Calculated properties

Q: What does r2SCAN+rVV10 give for HfPb9 (#123)?
A: The heat of formation is 0.04 eV/atom.

Q: What does r2SCAN give for NiPdBe2 (#123)?
A: The heat of formation is -0.50 eV/atom.

Q: What does PBEsol give for GeP (#225)?
A: The heat of formation is 0.02 eV/atom.
As measured, GeP (C2/m) has a formation enthalpy of -21 kJ/mol (298.15 K).

Task: estimate the r2SCAN result for CuTaN2 (P21/m).
Answer: heat of formation -0.71 eV/atom

Task: estimate the r2SCAN+rVV10 result for ZrBrCl (#160).
Answer: heat of formation -1.77 eV/atom

Task: estimate the r2SCAN result for PdP4 (#12).
Answer: heat of formation -0.18 eV/atom

Q: What does r2SCAN give for KCuMnS2 (#119)?
A: The heat of formation is -1.04 eV/atom.

Q: What does HSE06 give for Li3NbO4 (#31)?
A: The heat of formation is -2.50 eV/atom.